First-principles data

Formula & Symmetry & Case & Method & Remark & Result \\
\hline
Si–O bond cleavage in Si(OH)2F-OH by H2O in the aqueous phase & - & associative pathway in pure water, 3 extra explicit H2O & r2SCAN-D4/SMD//B3LYP-D4 & this method missed its lab check; in ωB97M-V/SMD it lies below a neighboring minimum, so is no barrier from that side & ΔG(TS3, H transfer) vs. separated reactants at 25 °C 30.1 kJ/mol \\
Mg+Ta co-substituted Hf0.5Zr0.5O2 with the tetragonal P42/nmc structure (cation-site fractions: 6.25% Mg, 12.5% Ta) & - & zero stress, one Hf13Zr13Ta4Mg2O64 special quasirandom structure (SQS) & HSE06 on r2SCAN+rVV10 geometries & not checked against measurements; the tetragonal cell is distorted, and is tetragonal only on average & highest occupied electronic level measured from that of the polar Pca2_1 structure, with energies lined up at the anions -0.18 eV; conduction band minimum relative to that of the polar Pca21 phase (aligned at the anions) -0.05 eV \\
substitutional Rh at a site 3.0 Å below the Mo(100) surface & - & - & BEEF-vdW on rescaled rev-vdW-DF2 geometries & the same calculation in rev-vdW-DF2 missed its lab check on pure metals & substitution energy E_sub (Rh on the Mo site, elemental solid reference states) 0.59 eV; solute segregation energy (zero at the corresponding site 4.6 Å deep, negative where this site is more stable) 0.23 eV \\
aqueous cleavage of the Ga-O bond of Ga(OH)2(H2O)-OIn(OH)2(H2O) (a cluster model of an oxide of In, Ga, Zn or Sn, such as IGZO or ITO) by oxalic acid & - & explicit solvation by 3 further H2O, 1 mol dm⁻³ etchant, mechanism in which the metal first coordinates the new ligand & ωB97M-V/SMD//B3LYP-D4 & this method missed its lab check; the metal has fewer neighbors than in many solids, so may react far more easily than its film; the metal may hold too few waters; ωB97M-V's barriers on metals are below measured ones; forms with a further bridge, which can be much lower, were left out & Gibbs free energy of activation ΔG‡ at 25 °C for the greatest climb from the reactants or any previously reached minimum 54.5 kJ/mol; log10 of the Eyring rate constant per bond (s⁻¹) at 25 °C and 1 M etchant 3.2 \\
amorphous Ga2O3 & - & O atom (bonded to 3 Ga; 2.39 Å from the defect) at interstitial H (charge +1; as a hydroxyl; nearest metals Ga at 2.3 Å, Ga at 2.6 Å, Ga at 2.7 Å, Ga at 2.7 Å and Ga at 2.9 Å) & LAK on r2SCAN geometries & such values missed their lab check; a learned potential made the glass & ¹⁷O QCC (C_Q) 4.37 MHz \\
interlayer sliding transition AbC AbC → AbC BcA in parallel bilayer CdI2 & - & stacking order: bottom → top, anions: uppercase & optB86b-vdW & not checked against measurements & in-plane lattice parameter a constrained to the monolayer value 4.231 Å \\
β-Si3N4(0001) surface with 6.0 NH2 groups and 6.0 NH groups per nm² & - & etch step (*N)SiF3 + CHF3(g) → *N(CHF2) + SiF4(g) (CHF3 breaking the last Si-N back bond; once the site has reacted with 2 HF), 1.50 nm² surface cell & r2SCAN+rVV10 & not checked against measurements; a better way to the gas may need less & E_des of the gaseous product 0.42 eV \\
SiC (silicon carbide) & P63mc & substitutional Ta on the Si site at the Si-core 90° Shockley partial in the basal plane, 4H polytype, Burgers vector 1/3⟨1-100⟩, line along ⟨11-20⟩, glide plane (0001), core structure: glide set, with the double-period reconstruction, one defect per 12.3 Å of line & dielectric-dependent r2SCAN hybrid on r2SCAN geometries & the same calculation in r2SCAN missed its lab check in Si & binding energy to the dislocation in charge state +1 (positive = attractive) 0.99 eV \\
free-standing (001) slab of polar orthorhombic (Pca21) Hf0.5Zr0.5O2 with 6 cation layers & - & slab with 1 HF taken up per side in a 26 Å² cell, c as the polar axis, Hf planes alternating with Zr planes, positive/negative faces defined as cut & HSE06 on r2SCAN+rVV10 geometries & not checked against measurements; the film left that phase as it relaxed, and what it became depends on the search; sensitive to the arrangement of H; the k-mesh can miss a band edge & electron affinity χ of the positively poled surface 2.58 eV; Eea (negatively polarised face) 2.96 eV \\
step cyclo[C(CH3)(SiH3)CHCHCHCH]* → cyclo[C(CH3)(SiH2)CHCHCHCH]* + H* on silicon-terminated HfSi(210) (axes b < c < a) & - & - & RPBE//rev-vdW-DF2 & - & forward barrier Ea,fwd, referenced to the adsorbed reactant 0.48 eV; TS energy vs. gas-phase reactant -0.08 eV \\
amorphous In-Ga-Zn oxide (In:Ga:Zn = 1:3:2) & - & O atom (bonded to 2 In and 2 Ga; to 1 In and 2 Ga without the defect; 3.43 Å from the defect) at an O vacancy (charge +2; the missing O was bonded to 3 Ga and 1 Zn; nearest metals Ga at 2.1 Å, Ga at 2.3 Å, Ga at 2.3 Å, Zn at 2.4 Å and Ga at 3.0 Å) & HSE06 on r2SCAN geometries & such values missed their lab check; a learned potential made the glass & ¹⁷O QCC (C_Q) 3.99 MHz \\
free pair of neutral rhodium and xenon atoms & - & lowest electronic state found, head-on collision, vs. center-of-mass energy & scalar-relativistic CCSD(T) & not checked against measurements & minimum interatomic separation R_min in a collision at 1 eV 2.128 Å; minimum interatomic separation R_min in a collision at 3 eV 1.982 Å; minimum interatomic separation R_min in a collision at 10 eV 1.756 Å; minimum interatomic separation R_min in a collision at 30 eV 1.509 Å; minimum interatomic separation R_min in a collision at 100 eV 1.232 Å; minimum interatomic separation R_min in a collision at 300 eV 0.983 Å \\
Sr-Si co-doped wurtzite GaN with 4.17% Sr and 4.17% Si on the cation sites & - & cell relaxed to zero stress, single Ga44Sr2Si2N48 SQS, lowest-energy polarization inversion path found with no imposed uniformity, 48 f.u. & HSE06 on r2SCAN+rVV10 geometries & not checked against measurements & transition-state energy for polarization switching, relative to the initial polar state 101.4 meV per formula unit \\
monoclinic zirconium dioxide & P21/c & Cl–C defect pair (Cl_O–C_O), charge -2, spin 1/2, on the O site with 4 Zr at a mean 2.21 Å and the O site with 3 Zr at a mean 2.09 Å, about C1 symmetry, nucleus: O with 4 Zr at 2.11 to 2.31 Å, 2.11 Å from the atom with the most spin & DD-PBE0 on HSE06 geometries & - & isotropic hyperfine parameter a for ¹⁷O 1.67 MHz; axial component of the ¹⁷O hyperfine tensor, (A∥ − A_iso)/2 -6.47 MHz; ¹⁷O quadrupole coupling constant -0.36 MHz; spin-up minus spin-down electron count in the atom's Voronoi cell 0.071 electrons \\
Si3N4 on polar-face GaN & - & Si atom (bonded to 4 N at 1.77 to 1.91 Å; 3.5 Å from the defect's centre; 1.4 Å into the amorphous Si3N4 from the interface at the N face (000-1) of GaN) at interstitial H (charge +1; 0.2 Å into the amorphous Si3N4 from the interface at the N face (000-1) of GaN) in a stack & PBEsol ΔSCF on HSE06 geometries & atoms' shifts narrowly missed their lab check; one small model of the interface; the frozen core made Si's shifts 12% too large in test molecules & ΔBE(Si 2p) vs. the interior mean of defect-free amorphous Si3N4 1.06 eV; initial-state contribution to the Si 2p core-level shift relative to the mean line position inside defect-free amorphous Si3N4 1.28 eV; ΔBE(Si 2p), final-state component, w.r.t. avg. BE inside defect-free a-Si3N4 -0.22 eV \\
amorphous In-Ga-Zn oxide (In:Ga:Zn = 1:4:1) & - & O atom (bonded to 1 In, 1 Ga and 1 Zn at 1.82 to 2.19 Å), defect-free, quenched sample 6 & HSE06 on r2SCAN geometries & such values missed their lab check; a learned potential made the glass & ¹⁷O QCC (C_Q) 4.33 MHz \\